[transition-state theory with Eckart tunneling on CCSD(T)//ωB97X-D3(BJ)] gas-phase ligand exchange between GeCl4 and SiH2I2 to form GeCl3I and SiH2ClI (remark: not checked against measurements; its basis overbinds saddles with such heavy atoms, so the barrier is probably too low): log₁₀[k∞(100 °C)/(cm³ molec⁻¹ s⁻¹)] = -36.6, log₁₀[k∞(200 °C)/(cm³ molec⁻¹ s⁻¹)] = -32.0, log₁₀[k∞(300 °C)/(cm³ molec⁻¹ s⁻¹)] = -29.0, log₁₀[k∞(400 °C)/(cm³ molec⁻¹ s⁻¹)] = -26.9